Simulation summary

LAK on r²SCAN geometries gives a Zn atom (bonded to 4 O; 2.67 Å from the defect) at an O vacancy with one H 2.1 Å away (charge -1; as H on metal; the missing O was bonded to 1 In, 1 Ga and 1 Zn; the metals nearest to the vacant site are Zn at 1.5 Å, Ga at 1.6 Å, In at 2.4 Å, Ga at 3.1 Å and Zn at 3.3 Å) in amorphous 1:3:2 indium-gallium-zinc oxide (remark: such values missed their lab check; a learned potential made the glass; the structure isn't a minimum in HSE06; metals trap two of the electrons, and in HSE06 such forms are almost never as stable as charge +1) a C_Q (e²qQ/h) of ⁶⁷Zn of -12.2 MHz.